PET-OMat-S (machine-learned potential) run on rhombohedral Zr2CN (space group #166), (11-20) slab, 6.6 Å film finished: E_surf = 2.67 J m⁻²
PET-MAD-S 1.6 (machine-learned potential) run on orthorhombic TiSi (titanium silicide) (space group #65), (100) slab, 3.6 Å film finished: E_surf = 1.73 J m⁻²
GGA-PBE run on orthorhombic CoPtAl2 intermetallic (space group #26), (010) slab, 20.6 Å film (remark: doubtful: it includes the strain energy of another functional's geometry) finished: E_surf = 1.93 J m⁻²
r2SCAN+rVV10 run on 6R-CaSi2 (space group R-3m), (11-20) surface, 5.8 Å film (remark: doubtful: it includes the strain energy of another functional's geometry) finished: E_surf = 1.01 J m⁻²
MACE-MPA-0 (machine-learned potential) run on NaSbO2 (space group C2/c), (001) surface, 4.4 Å film finished: E_surf = 0.31 J m⁻²
GGA-PBEsol run on hübnerite (MnWO4), (001) slab, 7.5 Å film finished: E_surf = 1.21 J m⁻²
GGA-PBE run on trigonal Al3PAs2 (space group #156), (11-20) slab, 7.9 Å film (remark: doubtful: it includes the strain energy of another functional's geometry) finished: E_surf = 0.76 J m⁻²
revPBE run on tetragonal Li3AgCl3Br (space group #107), (100) slab, 12.9 Å film (remark: doubtful: it includes the strain energy of another functional's geometry) finished: E_surf = 0.03 J m⁻²
MACE-MPA-0 (machine-learned potential) run on NaCl-type LaSb, (001) slab, 13.1 Å film finished: E_surf = 0.48 J m⁻²
PW91 run on orthorhombic PdNiGe2 (palladium nickel germanide) (space group #31), (100) slab, 7.1 Å film (remark: doubtful: it includes the strain energy of another functional's geometry) finished: E_surf = 1.27 J m⁻²
BLYP run on tetragonal Hf2Pd intermetallic (space group #139), (100) slab, 6.5 Å film (remark: doubtful: it includes the strain energy of another functional's geometry) finished: E_surf = 1.58 J m⁻²
MACE-MPA-0 (machine-learned potential) run on antifluorite Na2Te, (111) slab, 8.2 Å film finished: E_surf = 0.21 J m⁻²
r2SCAN+D3(BJ) run on ilmenite-type ZnGeO3, (11-20) slab, 7.5 Å film finished: E_surf = 1.54 J m⁻²
PW91 run on orthorhombic Ta3N5 (tantalum nitride) (space group #63), (001) slab, 20.7 Å film (remark: doubtful: it includes the strain energy of another functional's geometry) finished: E_surf = 1.69 J m⁻²
GGA-PBEsol run on orthorhombic TiVO4 (titanium vanadium oxide) (space group #65), (100) slab, 12.9 Å film finished: E_surf = 0.42 J m⁻²
GGA-PBE run on rhombohedral HfTa intermetallic (space group #166), (11-20) slab, 9.1 Å film (remark: doubtful: it includes the strain energy of another functional's geometry) finished: E_surf = 2.03 J m⁻²
GGA-PBE run on Pb5Se3Te2 (space group C2/m), (100) surface, 12.7 Å film (remark: doubtful: it includes the strain energy of another functional's geometry) finished: E_surf = 0.28 J m⁻²
AM05 run on tetragonal ScVMnCo intermetallic (space group #99), (110) slab, 4.1 Å film (remark: doubtful: it includes the strain energy of another functional's geometry) finished: E_surf = 2.22 J m⁻²
SevenNet-l3i5+D3(BJ) (machine-learned potential) run on zinc blende CdTe (space group #216), (110) slab, 14.0 Å film finished: E_surf = 0.34 J m⁻²
PET-OMat-S (machine-learned potential) run on cubic MgZr3 intermetallic (space group #221), (111) slab, 5.1 Å film finished: E_surf = 1.32 J m⁻²
WC run on rhombohedral ordered AlAs0.5Sb0.5 (space group #160), (11-20) slab, 6.2 Å film (remark: doubtful: it includes the strain energy of another functional's geometry) finished: E_surf = 0.68 J m⁻²
MS2 run on rhombohedral NaScSTe (space group #160), (11-20) slab, 6.0 Å film (remark: doubtful: it includes the strain energy of another functional's geometry) finished: E_surf = 0.70 J m⁻²
r²SCAN run on orthorhombic SrPb intermetallic (space group #63), (010) slab, 18.6 Å film (remark: doubtful: it includes the strain energy of another functional's geometry) finished: E_surf = 0.36 J m⁻²
GGA-PBEsol run on CrB-type ScSi, (001) slab, 7.3 Å film finished: E_surf = 1.61 J m⁻²